Calculations on the etch step (*Si)2(*SiI)SiI + MeOH(g) → (*Si)2(*SiI)Si(OCH3) + HI(g) (MeOH replacing I) on Si(100)-(2×1), with one I on each dimer atom (1.18 nm² cell) with rev-vdW-DF2//r²SCAN+rVV10 (remark: r2SCAN+rVV10 missed its lab check on barriers; includes the strain of a crowded layer) yield an Ea (from the adsorbed state) of 1.57 eV, an E(TS) − E(separated reactants) of 1.34 eV and an effective barrier (largest energy rise from an earlier to a later state along the pathway, including desorption) of 1.57 eV. With ωB97M-V//r²SCAN+rVV10, we obtain for the etch step (*O)2Si(OH)2 + HF(g) + HF(g) → (*O)SiF(OH)2 + *OH + HF(g) (HF breaking the Si-O back bond, with a second HF as the proton's relay) on OH-covered amorphous SiO2 (4.1 nm⁻²) (starting geometry around one Si atom: Si-O bonds of 1.60, 1.63, 1.64 and 1.64 Å, in a cell of 1.45 nm²) (remark: r2SCAN+rVV10 missed its lab check on barriers; a higher saddle may lie on the way; one patch of a glass that a learned potential made; one site of one small amorphous model; the surface is metastable, as it has a lower form) an Ea from the adsorbed state of 1.49 eV, an energy of the transition state relative to the isolated reactants of 0.15 eV and a transition-state energy relative to the adsorbed products of 0.84 eV. Calculations on the etch step (*Ge)(*GeH)GeF2 + HF(g) + H2O(g) → (*GeH)GeF3 + *GeH + H2O(g) (HF breaking the Ge-Ge back bond, with H2O as the proton's relay; once the site has reacted with 1 HF) on Ge(110) with a single hydrogen atom chemisorbed on each first-layer germanium atom (1.36 nm² surface cell) with rev-vdW-DF2//r²SCAN+rVV10 (remark: r2SCAN+rVV10 missed its lab check on barriers; a higher saddle may lie on the way; other bonds change too) yield an Ea (from the adsorbed state) of 3.81 eV, an E(TS) − E(separated reactants) of 2.86 eV and a backward activation energy Ea,b (adsorbed products as reference) of 2.58 eV.